Calculated properties

compound  case  functional  remark  reaction energy at infinite separation of the adsorbed species [eV]
the reaction SiH4* → SiH3* + H* on Ni/Si-terminated NiSi(111) precovered with 1.3 iPr-amd per nm²  1.54 nm² cell, iPr-amd: N,N'-diisopropylacetamidinate  optB88-vdW//rev-vdW-DF2  not checked against measurements; an adsorbed state may be short-lived  -0.95